HSE06 gives a Se dopant on an O site (site 1 of 3) in monoclinic HfAsO4F (C2/m) (1 in 16) a calculated max. energy gap near EF of 4.388 eV and a calculated E_LUMO − E_HOMO of 4.388 eV.